First-principles data

Crystal, System, Theory, Remark, Result
a-HfO2 (6.7 OH/nm²), "surface Hf atom (bonded to 6 O, and to N of the adsorbate; 2.9 Å below the adsorbate-free surface's top heavy atom) beside intact adsorbed Mo(NMe2)4, coverage = 0.84/nm2", r²SCAN ΔSCF on r²SCAN+rVV10 geometries, "its lab check passed, but had no case like this; one small patch, and a learned potential made the glass; a lower magnetic state wasn't used; at best metastable, as a reacted form is lower; less sure for a transition metal in a compound", initial-state Hf 4f7/2 chemical shift referenced to the substrate signal 0.42 eV
"Ge(100)-(2×1):H,OH with one of each on every dimer and all OH along the same edge of the row", "Hf atom (in Cl3Hf; bonded to 3 Cl, and to 2 O of the surface) of reacted HfCl4 (split into Cl3HHfO (with OH from the slab, on O) and Cl (on Ge)), coverage = 0.78/nm2", r²SCAN ΔSCF on r²SCAN+rVV10 geometries, not checked against measurements; other products may be lower; less sure for a transition metal in a compound, initial-state contribution to the Hf 4f7/2 core-level shift relative to Hf bonded to 4 Cl in gas-phase HfCl4 -1.22 eV